clean ruthenium (0001) surface, reaction Ru(tmm)(CO)3 → C7H5O3Ru* + H* (by C-H scission; Ru(tmm)(CO)3 = tricarbonyl(trimethylenemethane)ruthenium) at a full inhibitor layer of acetylacetone (enol) (bound by Hacac → C5H7O2* + ½ H2; 2.5 per nm²), 1.57 nm² cell by optB88-vdW//r2SCAN+rVV10 (remark: not checked against measurements) => apparent barrier (transition state vs. separated reactants) 1.32 eV, activation barrier from the adsorbed state 2.01 eV, ΔE$_{TS}$, inhibited minus uninhibited surface, each at its best site 4.04 eV, adsorbed-product state energy with respect to the isolated reactants 0.53 eV